{"compound": "clean Si(100)-p(2×2) with buckled dimers", "system": "C atom (bonded to F and 2 C, and to Si of the surface; one of 2 alike) of intact adsorbed hexafluorobutadiene, coverage 0.85 per nm²", "method": "HSE06 ΔSCF on r2SCAN+rVV10 geometries", "remark": "its lab check passed, but had no case like this", "C 1s XPS peak position on a binding-energy scale zeroed at the adsorbate-free surface's vacuum level and calibrated with one measured line [eV]": 291.24}
{"compound": "amorphous InGaZnO4 with 6.9 OH per nm²", "system": "C atom (in C3H8AlO2; bonded to H, O and 2 C) of the adsorbed product of the step O-AlMe(OiPr)* + H2O → O-Al(OH)(OiPr)* + CH4 (earlier: AlMe2(OiPr) monomer binds at O-H and loses Me as CH4), coverage 0.86 per nm²", "method": "HSE06 ΔSCF on r2SCAN+rVV10 geometries", "remark": "its lab check passed, but had no case like this; one small patch, and a learned potential made the glass; the surface is metastable, as it has a lower form; the product may have lower forms", "C 1s XPS peak position on a binding-energy scale zeroed at the adsorbate-free surface's vacuum level and calibrated with one measured line [eV]": 291.58}